GaF3(01-12) at its sixfold site, reaction Ga* + F* + HBr(g) → GaBr* + HF(g) at a top Ga atom (originally bonded to 6 F), 2.01 nm² cell | r²SCAN+rVV10 (remark: not checked against measurements) | reaction energy of ligand uptake -0.32 eV
single copper adatom at the B-type step edge, with its triangular microfacet, on titanium (0001) | PBEsol | distance to the nearest Ti atom at the step's foot 2.52 angstrom | size of the Hirshfeld local spin moment at the step foot 0.01 μB
OH⁻-mediated scission of the Si–O bond of the SiGe cluster model Si(GeH3)3-OH in water, microsolvated by 3 extra waters, 1 mol/L etchant, associative route | r²SCAN-D4/SMD//B3LYP-D4 (remark: this method missed its lab check) | ΔG(separated reactants → reactant complex) at 25 °C -21.3 kJ/mol | first transition-state free energy with respect to infinitely separated reactants (silicon–oxygen bond formation and hydrogen transfer, 25 °C) 32.6 kJ/mol | ΔG(separated reactants → intermediate adduct) at 25 °C 5.9 kJ/mol | G_rel of transition state 2 (H transfer and Si–O bond rupture, 25 °C, zero at the isolated reactants) 36.3 kJ/mol | free energy of the product complex with respect to the isolated reactants at 25 °C -20.9 kJ/mol
ordered Ga0.875Al0.125As (space group F-43m, No. 216), Cr incorporated on the Ga sublattice, ordered alloy, Wyckoff position 4a, coordinated by 4 As at an average distance of 2.46 Å | HSE06 | nearest-neighbour distance dNN of Cr (neighbour: As), charge +1 2.44 angstrom | magnitude of the Cr displacement from its lattice site for defect charge +1 0.08 angstrom | nearest-neighbour distance dNN of Cr (neighbour: As), charge 0 2.46 angstrom | magnitude of the Cr displacement from its lattice site for defect charge 0 0.04 angstrom | nearest-neighbour distance dNN of Cr (neighbour: As), charge -1 2.47 angstrom | magnitude of the Cr displacement from its lattice site for defect charge -1 0.04 angstrom
bulk CdTe (F-43m) in which 1.56% of the cadmium sites are occupied by indium (impurity density 2.3×10²⁰ cm⁻³), periodic dopant array, charge state q = 0, cell fixed to the undoped r2SCAN+rVV10 lattice, no SOC | TASK on r²SCAN geometries (remark: not checked against measurements; a negative gap means that bands overlap; its carriers are neither clearly free nor bound) | theoretical minimum filled-to-empty band gap E_gap of the doped material across the Brillouin-zone sampling points -0.149 eV
lone H2 molecule on pristine, unsupported monolayer 1H-WS2 | r²SCAN+rVV10 (remark: r2SCAN+rVV10 missed its lab check on the few such cases measured) | adsorption energy E_ads in the physisorbed state (negative when bound) -0.034 eV
a-In-Ga-O (cation ratio In:Ga = 2:1), mean spectrum of 8 random O atoms, quenched sample no. 3, free of defects, convolved with a 1 eV broadening function, energies calibrated on the observed peak of ZnO | LAK with a full core hole on r²SCAN geometries (remark: not checked against measurements; a learned potential made the glass) | O K-edge XANES peak height (absolute cross section, peak 1 of 2) 0.92 Mb | maximum cross-section σ_max of O K-edge absorption peak 2 of 2 0.69 Mb
polar orthorhombic zirconia, interstitial Co | DD-RSH-CAM | nearest-neighbour distance dNN of Co (neighbour: O), charge -3 2.00 angstrom
a-GeSe, reaction Ge-Ge + HF → Ge-F + H-Ge of one molecule with one Ge-Ge bond, at one 2.5 Å bond picked for a low product, with the attacked Ge bonded to 3 Se and 1 Ge, and the leaving Ge to 4 Ge at angles of 82°, 107° and 112° to the bond, at the transition state | r²SCAN+rVV10 (remark: a learned potential made the glass) | net atomic charge on the attacked Ge (Bader) 1.10 e | leaving Ge Bader charge -0.10 e | Bader charge on the F atom of the molecule -0.74 e | QTAIM charge of the transferred H atom 0.48 e
titanium nitride (space group Fm-3m, No. 225), freestanding 1.06-nm-thick (100)-oriented thin film, thickness: 5 atomic layers, top-side adsorbate: ordered F at 5.6 atoms/nm², temperature: 300 K, transport direction: [001] | r2SCAN (remark: not checked against measurements) | width-normalized ballistic conductance 13.7 G₀/nm | ballistic conductance normalised to cross-sectional area 1.00 ×10¹⁵ S/m² | ballistic conductance per area normalized to the bulk value 0.893 | conductivity relative to bulk at the same constant relaxation time 0.785 | ballistic conductance relative to the clean film along the same crystal direction 0.852
niobium carbide (space group Fm-3m, No. 225), K incorporated on the Nb sublattice | r2SCAN (remark: not checked against measurements; may not be converged with the cell's size) | solution energy of K relative to bulk K and bulk Nb 7.02 eV
clean AlN(11-20), reaction GaCl3(g) → GaCl2* + Cl* (dissociative adsorption; GaCl2 goes to the Al atom and Cl to the N atom) at two bonded surface atoms (bare Al and bare N), 1.07 nm² cell | r²SCAN+rVV10 (remark: not checked against measurements) | reactant adsorption energy (negative if bound) -3.59 eV